DFT results

cadmium tetraphosphide (CdP₄) in P2₁/c by DFT-r2SCAN => highest polar longitudinal frequency 462 cm-1
Gd3ScO6 in R-3 by DFT-PBEsol => highest polar longitudinal frequency 606 cm-1
monazite-type LaAsO4 in P21/c by DFT-r2SCAN => highest polar longitudinal frequency 911 cm-1
O₃SbSm₃ in C2/m by DFT-r2SCAN => highest polar longitudinal frequency 564 cm-1
Br₅CsHg₂ in P2₁/m by r2SCAN and r2SCAN+rVV10 => highest polar longitudinal frequency 254 cm-1
stibivanite (VSb2O5) in C2/c by r2SCAN+U and HSE06 => highest polar longitudinal frequency 1024 cm-1
Ga₃InO₆ in Cm by DFT-r2SCAN => highest polar longitudinal frequency 811 cm-1
lithium metahafnate (Li₂HfO₃) in C2/c by DFT-r2SCAN => highest polar longitudinal frequency 813 cm-1
BaCuLaTe₃ in Cmcm by r2SCAN and r2SCAN+rVV10 => highest polar longitudinal frequency 180 cm-1
sodalite-type Al₆Cd₄O₁₂S by DFT-r2SCAN => highest polar longitudinal frequency 893 cm-1
Ba2NH in R-3m by DFT-r2SCAN => highest polar longitudinal frequency 800 cm-1
CaSnN2 in R-3m by DFT-r2SCAN => highest polar longitudinal frequency 621 cm-1
Sr4Ru2O9 in P321 by r2SCAN and HSE06 => highest polar longitudinal frequency 777 cm-1
MgNa₂O₄Si in Pc by DFT-r2SCAN => highest polar longitudinal frequency 996 cm-1
rock-salt caesium fluoride in Fm-3m by DFT-r2SCAN => highest polar longitudinal frequency 238 cm-1; vs experiment: zone-centre LO phonon = 245 cm⁻¹ (rock salt)
AlPtTa in F-43m by DFT-r2SCAN => highest polar longitudinal frequency 296 cm-1
Ba₂GaTe₅Y in Cmc2₁ by r2SCAN and r2SCAN+rVV10 => highest polar longitudinal frequency 233 cm-1
GeS₃Sr in C2/m by r2SCAN and r2SCAN+rVV10 => highest polar longitudinal frequency 483 cm-1
indium sesquiselenide (In₂Se₃) in Cc by r2SCAN and r2SCAN+rVV10 => highest polar longitudinal frequency 249 cm-1
CaHfS₆Sc₂ in R3 by DFT-r2SCAN => highest polar longitudinal frequency 389 cm-1
BiO₁₉Ta₇ in P6₃22 by DFT-r2SCAN => highest polar longitudinal frequency 996 cm-1
CdSe₄Zn₃ in P-43m by DFT-r2SCAN => highest polar longitudinal frequency 237 cm-1
AsBaSe₂ in C2 by r2SCAN and r2SCAN+rVV10 => highest polar longitudinal frequency 265 cm-1
Ca₃SSe₂ in P-3m1 by r2SCAN and r2SCAN+rVV10 => highest polar longitudinal frequency 318 cm-1